Task: estimate the r2SCAN meta-GGA result for the (210) surface of C15 ZrMo2 (space group Fd-3m).
Answer: E_surf 2.9 J/m2

Task: estimate the r2SCAN meta-GGA result for a (11-1) slab of BiKO2 (space group C2/c).
Answer: E_surf 0.3 J/m2

Q: What does r²SCAN+U give for V4O5F7 (space group P1) (remark: the magnetic order is undecided)?
A: The net spin moment is 0.2 Bohr magnetons per atom.

Task: estimate the HSE06 hybrid DFT result for Ga2K2Sb2O7 (space group P-3m1).
Answer: theoretical energy gap 4.4 eV

Task: estimate the r²SCAN+rVV10 result for NiTmGe3 (space group Cmmm) (remark: 4f moments left out).
Answer: net spin moment 0.0 Bohr magnetons per atom

Q: What does r²SCAN+rVV10 give for Mg2PN3 (space group Cmc21)?
A: The net spin moment is 0.0 Bohr magnetons per atom.

Q: What does r2SCAN meta-GGA give for TiSc2N3 (space group C2/m)?
A: The net spin moment is 0.0 Bohr magnetons per atom.

Task: estimate the r2SCAN meta-GGA result for β-HfB2O5.
Answer: net spin moment 0.0 Bohr magnetons per atom

Task: estimate the HSE06+D3 result for InGaTeS2 (space group Cmc21).
Answer: net spin moment 0.0 Bohr magnetons per atom

Q: What does r2SCAN meta-GGA give for InCd2CuSe4 (space group I-42m)?
A: The ΔH_f is -0.7 eV/atom.

Task: estimate the r2SCAN meta-GGA result for the (100) surface of RaPd3P2 (space group C2/m).
Answer: work function φ 2.9 eV

Task: estimate the r2SCAN meta-GGA result for the (01-18) surface of Ti4CN3 (space group R-3m).
Answer: work function φ 3.0 eV